Simulation summary

With HSE, we obtain for substitutional N on the O site (NO) in polar orthorhombic HfO2 (No. 29) (charge +2, spin 1/2, on the O site with 3 Hf at a mean 2.10 Å, about C1 symmetry, nucleus: Hf with 6 O at 1.99 to 2.28 Å and 1 N at 2.10 Å, 2.1 Å from the atom with the most spin) (remark: the electron may be partly the host's own; the isotropic part lacks core polarization) a ¹⁷⁷Hf A-tensor eigenvalue of smallest magnitude of -11.4 MHz, a ¹⁷⁷Hf HFC principal value Aii (second largest in magnitude) of -16.9 MHz and a largest-magnitude principal value of the ¹⁷⁷Hf hyperfine tensor of -18.4 MHz.
Calculations on a H interstitial defect next to substitutional F on the O site (H_i–F_O) in HfZrO4 (No. 7) (polar orthorhombic phase, Hf and Zr in alternate (001) planes, charge +1, spin 1/2, on the O site with 1 Hf and 2 Zr at a mean 2.11 Å, about C1 symmetry, nucleus: Hf with 7 O at 2.05 to 2.24 Å, 3.4 Å from the atom with the most spin) with HSE (remark: hardly checked against measurements for such a metal; this charge is never the stable one; the isotropic part lacks core polarization) yield a ¹⁷⁷Hf A-tensor eigenvalue of smallest magnitude of 24.9 MHz, a ¹⁷⁷Hf HFC principal value Aii (second largest in magnitude) of 27.1 MHz and a largest-magnitude principal value of the ¹⁷⁷Hf hyperfine tensor of 27.6 MHz.